Formula & Symmetry & Case & Functional & Remark & Result \\
\hline
PtAl$_4$Si & R-3m, No. 166 & neutral missing Pt atom (v$_{\mathrm{Pt}}$), cell size N$_{atoms}$ = 24 & r²SCAN+SOC & - & density of states within about 0.4 eV of the Fermi energy 0.291 states/eV per atom \\
Ta & Im-3m & - & HSE & - & density of states within about 0.4 eV of the Fermi energy 1.079 states/eV per atom \\
Y$_4$CuIn & P2$_1$/m, No. 11 & - & N12 & - & density of states within about 0.4 eV of the Fermi energy 1.050 states/eV per atom \\
TiPdIn & P6$_3$/mmc, No. 194 & neutral N in an interstitial position (N$_{\mathrm{i}}$), cell size N$_{atoms}$ = 36 & HSE & - & density of states within about 0.4 eV of the Fermi energy 0.448 states/eV per atom \\
SnGe$_2$ & Pmm2, No. 25 & In-for-Sn substitution (In$_{\mathrm{Sn}}$) (site 2 of 4), substituted fraction x = 1/8 & r²SCAN & - & density of states within about 0.4 eV of the Fermi energy 0.093 states/eV per atom \\
TaNb$_2$WCo$_8$ & P3m1, No. 156 & neutral missing Nb atom (v$_{\mathrm{Nb}}$) (next to 12 Co, 1 Nb and 3 Ta), cell size N$_{atoms}$ = 36 & GGA-PBEsol & - & density of states within about 0.4 eV of the Fermi energy 1.421 states/eV per atom; degree of spin polarisation around E$_F$ -7.04 %; net μ$_{spin}$ per cell 10.45 μ_B; largest atomic spin magnetic moment 0.679 μ_B \\
MnPd$_9$Ga$_2$ & P4/mmm, No. 123 & neutral missing Pd atom (v$_{\mathrm{Pd}}$) (site 3 of 4), cell size N$_{atoms}$ = 48 & r²SCAN & not the ground state & density of states within about 0.4 eV of the Fermi energy 0.716 states/eV per atom; degree of spin polarisation around E$_F$ -1.91 %; largest atomic spin magnetic moment 4.221 μ_B \\
TiBiAl$_2$O$_6$ & R3, No. 146 & - & GGA-PBEsol & - & density of states within about 0.4 eV of the Fermi energy 0.377 states/eV per atom; degree of spin polarisation around E$_F$ 92.57 %; largest atomic spin magnetic moment 0.705 μ_B \\